## amorphous SiO2 with 4.1 OH per nm², reaction O-H* + MoF6 → O-MoF5* + HF at a full inhibitor layer of ethanol (bound by EtOH + OH* → C2H5O* + H2O; 3.4 per nm²), less one molecule per cell,, 1.45 nm² cell, gas at 10 Pa
transition-state theory on HSE06-D3(BJ)//r2SCAN+rVV10 results
remark: not checked against measurements; one patch of a glass that a learned potential made; the slab has a lower form; with estimated vibrations
log10 of the net turnover frequency in s⁻¹ at 250 °C, neglecting competing reactions: -4.2
log10 of the net turnover frequency in s⁻¹ at 400 °C, neglecting competing reactions: -3.5
log10 of the net turnover frequency in s⁻¹ at 550 °C, neglecting competing reactions: -3.0